Computed values

formula & symmetry & method & remark & electron band mass [m_0] \\
\hline
monoclinic Sr4O3F2 & C2/m, #12 & LDA & - & 0.45 \\
orthorhombic GaAlSe3 & Cmc21, #36 & TASK & doubtful & 0.43 \\
monoclinic ordered Hf0.75Zr0.25Cl2 & Cm, #8 & r²SCAN+D3(BJ) & doubtful & 0.63 \\
tetragonal BeZnCuGaS4 & I-4, #82 & HSE & - & 0.24 \\
orthorhombic Ca2MgPAs & Cmc21, #36 & GGA-PBEsol & - & 0.34 \\
monoclinic FrGaS2 & C2/c, #15 & r²SCAN & - & 0.29 \\
monoclinic Ba5Bi2O2 & C2/m, #12 & r²SCAN & - & 0.74 \\
orthorhombic Ba2SrCaS4 & Cmmm, #65 & r²SCAN & doubtful & 0.44 \\